Computed values

At the RPBE + transition-state theory with r²SCAN vibrations level, Al2Ti (Cmmm) (0.2 at.% excess Al, with the a axis shorter than b) (remark: the same calculation in r2SCAN missed its lab check on diffusion in compounds; may not be converged with the cell's size; a lower path may exist) shows a Arrhenius activation energy at 300 °C of the net-transport (not tracer) diffusivity of Al (along b) of 2.72 eV, a log10 of the net-transport (not tracer) diffusivity of Al in cm²/s at 100 °C (along b) of -40.8, a log10 of the net-transport (not tracer) diffusivity of Al in cm²/s at 300 °C (along b) of -28.0 and a log10 of the net-transport (not tracer) diffusivity of Al in cm²/s at 400 °C (along b) of -24.4.
At the rev-vdW-DF2 level, the reaction Ni(CH3NC(CH3)NCH2)(Me-amd)* → Ni(Me-amd)* + CH3NC(CH3)NCH2* on Al/Ni-terminated NiAl(110) (Me-amd: N,N'-dimethylacetamidinate) (remark: this method missed its lab check) shows an activation barrier from the adsorbed reactant of 0.35 eV.
According to LAK on r²SCAN geometries, an O atom (bonded to 3 Ga; 3.48 Å from the defect) at an O vacancy (charge 0; the missing O was bonded to 3 Ga; nearest metals Ga at 1.4 Å, Ga at 1.5 Å, Ga at 2.1 Å, Ga at 3.2 Å and Ga at 3.3 Å) in amorphous ternary oxide containing gallium and zinc in a mole ratio of 5 to 1 (remark: such values missed their lab check; a learned potential made the glass; the sign means little, as η is near 1) has a quadrupole coupling C_Q of ¹⁷O of 3.78 MHz.
At the rev-vdW-DF2 level, SiClI adsorbed on Ru/Si-terminated CsCl-type RuSi(110) shows a shortest bond from adsorbate Si to surface Ru of 2.42 Å, a shortest bond from adsorbate Si to surface Si of 2.89 Å, a Cl-Si bond length within the adsorbate of 2.10 Å and a Si-I bond length within the adsorbate of 2.52 Å.
At the r2SCAN level, an O atom (bonded to 3 In and 1 Ga; 3.32 Å from the defect) at interstitial H (charge -1; as H on metal; nearest metals In at 1.8 Å, In at 2.7 Å, In at 2.7 Å, In at 3.1 Å and In at 3.1 Å) in amorphous mixed oxide of indium, gallium and zinc in the atomic proportions 10:1:1 (remark: such values missed their lab check; a learned potential made the glass; usually not the lowest form at this charge) shows a quadrupole coupling C_Q of ¹⁷O of 2.08 MHz and a field-gradient asymmetry η of 0.72.
According to r²SCAN+rVV10//rev-vdW-DF2, HfNCl(ads) on HfN(100) with Hf/N termination (remark: the same calculation in rev-vdW-DF2 missed its lab check) has a formation energy (against Hf(s), HCl(g), NH3(g) and H2(g)) of -2.86 eV.
According to LAK ΔSCF on r²SCAN geometries, the nearest metal to an H on metal at an O vacancy holding one H (charge +1) in amorphous In2O3 (remark: not checked against measurements; a learned potential made the glass; some sites include a lasting rearrangement of the glass) has a scatter (1σ) of the core-level In 3d binding-energy shift (over 12 sites where that is In) of 0.23 eV.
At the LAK on r²SCAN geometries level, a Zn atom (bonded to 4 O; 2.56 Å from the defect) at interstitial H (charge +1; as a hydroxyl; nearest metals Zn at 2.6 Å, In at 2.7 Å, In at 2.7 Å, In at 2.9 Å and Zn at 2.9 Å) in amorphous mixed oxide of indium, gallium and zinc in the atomic proportions 5:1:6 (remark: such values missed their lab check; a learned potential made the glass; the sign means little, as η is near 1) shows a quadrupole coupling C_Q of ⁶⁷Zn of -22.7 MHz.
According to HSE06, Al interstitial migration in bixbyite yttrium oxide (path: the lowest for long-range travel, charge +3) (remark: not checked against measurements) has a migration barrier of 2.03 eV, a migration volume (positive if pressure raises the barrier) of -4.7 Å³, a slope of the migration barrier with tensile biaxial strain in the (001) plane (minimum over orientations) of -13 meV/%, a slope of the migration barrier with tensile biaxial strain in the (001) plane (maximum over orientations) of 83 meV/%, a slope of the migration barrier with tensile strain under uniaxial stress along [110] (minimum over orientations) of -45 meV/% and a slope of the migration barrier with tensile strain under uniaxial stress along [110] (maximum over orientations) of 90 meV/%.
According to harmonic transition-state theory on optB88-vdW//rev-vdW-DF2, protonation of adsorbed acac by HCOOH* to form Hacac* and HCOO* on Ru(10-11) (Hacac: acetylacetone (enol), acac: acetylacetonate) (remark: the same calculation in rev-vdW-DF2 missed its lab check on barriers) has a log10 of the forward rate constant in s⁻¹ (200 °C, per site at unit coverages) of 12.0, a log10 of the forward rate constant in s⁻¹ (300 °C, per site at unit coverages) of 12.5, a log10 of the forward rate constant in s⁻¹ (400 °C, per site at unit coverages) of 12.9 and a log10 of the backward rate constant in s⁻¹ (300 °C, per site at unit coverages) of 9.2.
According to scalar-relativistic ωB97M-V, the calcium–strontium neutral-atom pair in isolation (lowest-lying state found, measured from the free-atom dissociation limit) (remark: not checked against measurements) has an interaction energy (0.25 Å apart) of 8219.2 eV, an interaction energy (0.3 Å apart) of 5397.3 eV, an interaction energy (0.35 Å apart) of 3762.9 eV, an interaction energy (0.4 Å apart) of 2637.8 eV, an interaction energy (0.45 Å apart) of 1867.6 eV and an interaction energy (0.5 Å apart) of 1365.4 eV.
At the transition-state theory on RPBE//r²SCAN+rVV10 level, the reaction GaCH3(g) + NH2* → NH(GaH(CH3))* (insertion in a surface bond) at a surface Ga atom on H-terminated GaN(0001) apart from the reaction site (fractional H surface coverage 0.75, Ga-H at a neighbouring site, slab supercell with 1.05 nm² surface area per side) (remark: not checked against measurements; a higher saddle may lie on the way; the surface rearranged as it relaxed) shows a log10 of the rate of crossing the barrier in s⁻¹ (from the gas at 1 Torr, per free site, 900 °C) of 0.5, a log10 of the rate of crossing the barrier in s⁻¹ (from the gas at 1 Torr, per free site, 1100 °C) of 0.8, a log10 of the rate constant of crossing the barrier in s⁻¹ (from the adsorbed state, 700 °C) of 1.3, a log10 of the rate constant of crossing the barrier in s⁻¹ (from the adsorbed state, 900 °C) of 3.3 and a log10 of the rate constant of crossing the barrier in s⁻¹ (from the adsorbed state, 1100 °C) of 4.7.
At the rev-vdW-DF2//r²SCAN+rVV10 level, the reaction O-Hf(OEt)3* → O-Hf(OH)(OEt)2* + CH2=CH2 (alkene elimination; following O-H* + Hf(OEt)4 → O-Hf(OEt)3* + EtOH; the grafted Hf is bonded to one O and one OH of the surface) on α-cristobalite SiO2(101) terminated by 4.9 non-geminal single silanol groups per nm² (A = 1.63 nm² per surface cell) (remark: not checked against measurements) shows an activation barrier (from an intermediate) of 2.05 eV and a reverse barrier (from the adsorbed products) of 1.03 eV.
At the a collision-limit estimate on PBE0-D3(BJ) level, the gas-phase reaction OsO4 → OsO3 + O (remark: not checked against measurements) shows a log10 of an upper bound on the high-pressure rate constant in s⁻¹ (200 °C) of -29.2, a log10 of an upper bound on the high-pressure rate constant in s⁻¹ (300 °C) of -20.9 and a log10 of an upper bound on the high-pressure rate constant in s⁻¹ (400 °C) of -15.1.
According to scalar-relativistic Hartree-Fock, an isolated pair of neutral Co and Pb atoms (lowest electronic state found, relative to the separate atoms) (remark: not checked against measurements; lacks spin-orbit coupling, which matters here) has an interaction energy (1.6 Å apart) of 17.03 eV, an interaction energy (1.8 Å apart) of 7.781 eV, an interaction energy (2 Å apart) of 3.185 eV and an interaction energy (2.2 Å apart) of 1.040 eV.
At the r²SCAN+rVV10 level, initially bare monoclinic HfO2(-111), after adsorbing 6.9 HF per nm² (1.31 nm² cell) (remark: a rebuilt layer, which a real surface needn't reach; from a provisional projection) shows a mean F-Hf ICOHP (added F bonded to 1 Hf) of -6.10 eV and a mean F-Hf bond order ICOBI (added F bonded to 1 Hf) of 0.69.
According to PBEsol + transition-state theory with r²SCAN vibrations, iridium monosilicide (Pnma) (0.2 at% Ir above stoichiometry) (remark: the same calculation in r2SCAN missed its lab check on diffusion in compounds; the perfect crystal would probably distort at 0 K; a lower path may exist; the crystal distorts easily, so it may depend on the cell; may not be converged with the cell's size) has a Arrhenius activation energy at 300 °C of the net-transport (not tracer) diffusivity of Ir (along a) of 2.25 eV, a log10 of the net-transport (not tracer) diffusivity of Ir in cm²/s at 100 °C (along a) of -36.5, a log10 of the net-transport (not tracer) diffusivity of Ir in cm²/s at 300 °C (along a) of -25.8 and a log10 of the net-transport (not tracer) diffusivity of Ir in cm²/s at 400 °C (along a) of -22.9.
According to HSE06 (relaxed in HSE06), interstitial hydrogen in amorphous InGaZnO4 (remark: a learned potential made the glass; not checked against measurements; some of its traps are shallow in r2SCAN, and may ionise in a larger cell) has a standard deviation over sites of the energy as a hydroxyl beside two trapped electrons less that as a hydride (charge -1) of 0.45 eV.
According to HSE06, a Mo substitutional in silicon-I (charge -1, spin 1/2, about D2d symmetry, nucleus: Si with 4 Si at 2.35 to 2.36 Å, 5.94 Å from the atom with the most spin, mean of 4 alike) (remark: the isotropic part lacks core polarization) has an isotropic ²⁹Si hyperfine coupling a of -1.25 MHz and an axial ²⁹Si hyperfine coupling b (A∥ = a + 2b) of -0.30 MHz.
At the ωB97M-V//ωB97X-D3(BJ) level, gaseous FeF2 (name: iron difluoride) shows a Fe 3d share of the orbital emptied by vertical ionization of 100 % and a root-mean-square radius of the orbital emptied by vertical ionization of 0.7 Å.
At the r²SCAN+rVV10//rev-vdW-DF2 level, the bond scission of adsorbed AlHF that gives AlF* and H* on tungsten (110) (remark: the same calculation in rev-vdW-DF2 missed its lab check) shows an activation barrier from the adsorbed reactant of 0.05 eV.
At the r²SCAN+rVV10 on r²SCAN geometries level, cleavage on the (111) plane of sodium chloride (Fm-3m) (complementary Na- and Cl-terminated surfaces, initial interplanar distance 1.62 Å at the cleavage plane) (remark: not checked against measurements; may be of another magnetic state) shows a peak traction (in rigid separation, estimated at r2SCAN's peak opening) of 12.7 GPa.
According to HSE06+rVV10 on r²SCAN+rVV10 geometries, Ru on free-standing pristine graphene under +2% biaxial strain (tensile) (remark: not checked against measurements; the saddle is unconfirmed; assumes that the spin changes freely) has a barrier to pass through the sheet from where it lands of 8.24 eV.
According to CCSD(T)//ωB97X-D3(BJ), gaseous MnH(CO)3 (name: tricarbonylhydridomanganese) (remark: not checked against measurements; a ground state's spin is unsure; spin-contaminated) has a vertical ionization energy of 7.48 eV, a vertical electron affinity of 1.14 eV and an adiabatic electron affinity of 1.70 eV.